First-principles data

## KNbSe2 in P63/mmc, Br substituting for Se, under -2% of biaxial strain in the (0001) plane, 1 in 16
DFT-PBE results
lattice constant a: 3.553 Å
lattice constant c: 16.66 Å
mean distance from the doped site to its 3 nearest neighbours: 2.735 Å
change in volume per atom: 0.908 %

## tetragonal YC2 in I4/mmm, neutral C vacancy, 24-atom cell
DFT-r2SCAN results
mean outward shift of the defect site's first shell of neighbours: -0.504 Å
largest shift of a host atom: 0.504 Å

## CaMg₃F₈ in Pm-3m, No. 221
DFT-r2SCAN results
remark: doubtful: it includes the strain energy of another functional's geometry
energy of mixing from CaF2 and MgF2 in the Fm-3m structure: 41.33 meV/atom

## MoS₂, 2D sheet, in-plane strain εxx = εyy = +1.2%
revTPSS results
ionization potential: 5.94 eV

## HfZr₂TiS₈ in Amm2, No. 38, 2D sheet, 1L
DFT-HSE06 results
computed smallest direct gap: 2.107 eV

## Pb₄SnTe₅(11-20) surface in R-3m, No. 166, slab thickness = 9.1 Å
rSCAN results
electron affinity: 3.86 eV

## TiSnS₄ in Imma, No. 74
DFT-PBE results
formation energy: -0.78 eV/atom

## CdZnSeTe in R3m
optB88-vdW results
volume: 30.0 Å³/atom